{"compound": "hexagonal Y2Ru2I", "space_group": "P63/mmc", "method": "r2SCAN+rVV10", "transport spin polarization (negative if minority spins dominate) [%]": -20, "r.m.s. velocity on the Fermi surface [10⁵ m/s]": 3.60, "minimum plasma energy ħω_p over all directions [eV]": 0.58, "ρ0λ [10⁻¹⁶ Ω m²]": 40.4, "ρλ along the best axis [10⁻¹⁶ Ω m²]": 27.8, "worst-axis ρλ product [10⁻¹⁶ Ω m²]": 429.0}
{"compound": "hexagonal Cr4TaN5", "space_group": "P-6m2", "method": "r2SCAN", "electron density-of-states effective mass [m0]": 2.37, "lightest principal electron mass [m0]": 0.65, "largest principal value of the conduction-band effective mass tensor [m0]": 3.26, "vertical energy gap from the conduction band edge to the next band up [eV]": 0.02, "density of states effective mass of holes mdh [m0]": 0.50, "minimum eigenvalue of the hole effective-mass tensor [m0]": 0.26}
{"compound": "cubic Pb3GeS4", "space_group": "P213", "method": "r2SCAN+rVV10", "static k value": 39.8}
{"compound": "trigonal Na2ThSb2", "space_group": "P-3m1", "method": "r2SCAN", "E_form [eV atom⁻¹]": -0.82}
{"compound": "trigonal Na2Ta2TeS3", "space_group": "P3m1", "system": "temperature: 300", "method": "Boltzmann equation in PET-MAD, on a structure that the potential relaxed and DFT didn't", "orientationally averaged κph at T = 300 K from the BTE with MLIP force constants [W/m·K]": 8.06, "MLIP-BTE lattice thermal conductivity κL in the best-conducting direction at 300 K [W/m·K]": 11.39, "lowest directional lattice thermal conductivity at 300 K from the Boltzmann transport equation with a machine-learning interatomic potential [W/m·K]": 1.41, "κL,max/κL,min at 300 K (MLIP, BTE)": 8.08, "orientation-averaged phonon thermal conductivity at 300 K excluding phonon-isotope scattering (BTE with MLIP force constants) [W/m·K]": 8.13, "avg. phonon linewidth/frequency (300 K, BTE, ML potential) [%]": 1.3}
{"compound": "orthorhombic NaLaGeSe4", "space_group": "Ama2", "method": "at 0 K, r2SCAN+rVV10", "maximum clamped Pockels coefficient r^S [pm/V]": 6.79, "constant-strain EO figure of merit n³r in the most favorable direction [pm/V]": 112.1, "maximum ratio of clamped n³r to the dielectric constant in the field direction [pm/V]": 8.83}
{"compound": "LuSbO4", "space_group": "P2/c", "method": "r2SCAN, of the electrons alone, at long wavelengths", "refractive index": 1.997, "birefringence magnitude": 0.063}
{"compound": "orthorhombic Pt6HgIn5", "space_group": "Imm2", "method": "r2SCAN+rVV10", "highest Drude plasma frequency along any direction [eV]": 7.95, "plasma frequency spread Δωp (max − min) [eV]": 5.18}
{"compound": "tetragonal RbTlBr4", "space_group": "I41/a", "method": "r2SCAN", "net magnetic moment μ [Bohr magnetons per atom]": 0.00}
{"compound": "tetragonal RbAuCl2", "space_group": "I-42m", "method": "r2SCAN+rVV10", "rigidity modulus [GPa]": 7.2, "Young's modulus [GPa]": 18.9}
{"compound": "monoclinic Na2CdGeO4", "space_group": "Pc", "method": "r2SCAN", "E_form [eV atom⁻¹]": -1.77}
{"compound": "tetragonal YNi2Sb2", "space_group": "P4/nmm", "method": "r2SCAN", "E_form [eV atom⁻¹]": -0.60}
{"compound": "orthorhombic RbCaI3", "space_group": "Pnma", "method": "r2SCAN", "cell volume per atom [Å^3/atom]": 43.8}
{"compound": "tetragonal Hf2GaSbPo2", "space_group": "P-4m2", "method": "r2SCAN+rVV10", "cell volume per atom [Å^3/atom]": 23.8}
{"compound": "BaPdGe", "space_group": "P213", "method": "r2SCAN", "phonon-limited resistivity at 300 K along the most conductive direction (r2SCAN) [μΩ cm]": 47.89, "ρ_max/ρ_min over crystal directions in r2SCAN": 1, "electrical resistivity due to phonon scattering at 77 K, calculated with Ziman's formula and the r2SCAN functional [μΩ cm]": 9.18, "phonon-limited temperature coefficient of resistivity α (r2SCAN, 300 K) [% per K]": 0.35, "Drude relaxation time at 300 K [fs]": 22.4, "unscreened plasma frequency ωp from the r²SCAN functional [eV]": 2.13}
{"compound": "Ra2LaI4Br3", "space_group": "P21", "method": "r2SCAN+rVV10", "cell volume per atom [Å^3/atom]": 39.5}